Computed values

tetragonal MgB2F8 (P4/nnc, #126) was studied in r²SCAN, where its misfit strain for the best symmetry-preserving match to Ge(001) equals 1.6 %, its minimal coincident interface area (MCIA) with Ge(001) at 2% tolerance equals 32 Å², its misfit strain ε on Ge(001) (optimal simple match with symmetry preserved) equals 1.6 % and its misfit strain for the best simple lattice match to Ge(001) equals 1.6 %.
Within r²SCAN, tetragonal CsBaZnBO4H4F4 (I-4, #82) is found to have a misfit strain for the best symmetry-preserving match to Ge(001) of 0.9 %, a minimal coincident interface area (MCIA) with Ge(001) at 2% tolerance of 64 Å², a misfit strain ε on Ge(001) (optimal simple match with symmetry preserved) of 0.9 % and a misfit strain for the best simple lattice match to Ge(001) of 0.9 %.